At the r2SCAN+rVV10 with HSE06 band edges level, InS(010) (Pnnm)/Si(111) (Fd-3m), lattice match 2 shows a barrier height for holes going from InS to Si of -0.445 eV and a barrier height for electrons going from Si to InS of 0.327 eV.

According to r2SCAN+rVV10, a bilayer with BiOCl on top of MoSeTe has an interface binding energy of 13.7 meV/Å^2, a d_int of 3.59 Å and an interface dipole (ID) of -0.0362 eV.

According to r2SCAN+rVV10, the CoSi2(110) (Fm-3m)/Ba2SnO4(001) (I4/mmm) interface (remark: this method failed a lab check: work of separation) has a work of interfacial separation of 0.598 J/m2.

According to r2SCAN+rVV10 with HSE06 band edges, the ScSe(100) (Fm-3m)/ZnCO3(10-14) (R-3c) contact (remark: this method failed a lab check: a barrier's change between two metals on one substrate) has an n-SBH of 1.24 eV and a p-SBH of 4.60 eV.

At the r2SCAN+rVV10 with HSE06 band edges level, Fm-3m CaS(100) on F-43m TiCoSb(110), fit 3 shows a barrier height for holes going from CaS to TiCoSb of -1.92 eV and a barrier height for electrons going from TiCoSb to CaS of 0.0750 eV.

According to r2SCAN+rVV10, the Sm2O2Se(01-11) (P-3m1)/Ge(100) (Fd-3m) interface has a shortest nearest-neighbor distance across the interface of 2.51 Å and a dipole-induced potential shift at the interface of -1.17 eV.

At the r2SCAN+rVV10 level, the MgAg(100) (Pm-3m)/BaSi2O5(100) (Pnma) interface, lattice match 2 (remark: this method failed a lab check: work of separation) shows a work of interfacial separation of 0.464 J/m2.

At the r2SCAN+rVV10 level, the Na(100) (Im-3m)/HfN(100) (Fm-3m) interface shows a work of interfacial separation of 0.678 J/m2, a shortest nearest-neighbor distance across the interface of 2.51 Å and a work function of Na minus that of HfN of 0.539 eV.

According to r2SCAN+rVV10, I4/m Hf5Te4(110) on Im-3m K(100) has a work of interfacial separation of 0.428 J/m2, a shortest nearest-neighbor distance across the interface of 3.36 Å and a work function of Hf5Te4 minus that of K of 1.27 eV.

At the r2SCAN+rVV10 with HSE06 band edges level, LiO(10-10) (P6_3/mmc)/ZnSe(110) (F-43m) shows a barrier height for holes going from LiO to ZnSe of 1.38 eV and a barrier height for electrons going from ZnSe to LiO of 3.40 eV.

At the r2SCAN with HSE06 band edges level, the interface between Al3Lu and amorphous ZrO2 (remark: a learned potential made the glass; doubtful) shows a p-SBH of 4.25 eV.

According to r2SCAN with HSE06 band edges, Zr on CdS(000-1) (remark: this method failed a lab check: a barrier's change between two contacts on one III–V crystal; this method failed a lab check: a barrier's change between two nitrides or other such compounds on Si or Ge) has an n-SBH of -0.452 eV and a p-SBH of 2.62 eV.